{"formula": "pristine Ru(0001)", "case": "band of the C-H stretch of CH bonded to two C and Ru (the lower in wavenumber of 2 such; 2 modes per cell) at the reacting site after the step aniline → NHPh* + H* (aniline dissociates at a bond to H), 1.0 nm² surface cell", "xc": "rev-vdW-DF2", "remark": "the product may have lower forms", "average length of the bonds undergoing the stretching vibration [Å]": 1.101}
{"formula": "aqueous-phase deprotonation [Ce(C₅H₇O₂)(H₂O)₇]²⁺ → [Ce(C₅H₇O₂)(OH)(H₂O)₅]⁺ + H⁺ + H₂O", "case": "ligand, in any protonation state: acetylacetonate", "xc": "LC-ωPBE-D3(BJ)/SMD//B3LYP-D4 with no outer waters and a literature proton hydration energy", "remark": "the same calculation in ωB97M-V/SMD missed its lab check; the method's mean absolute error on like measurements is 4.1 log units", "pKa value at 25 °C": 12.4}